{"formula": "RuCo₅", "sg": "P3̄m1, No. 164", "case": "(0001) biaxial strain, ε = -3.6%", "xc": "SevenNet-l3i5 (machine-learned potential)", "E(ε) − E(0) [meV atom⁻¹]": 41.31, "mean in-plane normal stress in the tension-positive convention [GPa]": -15.49}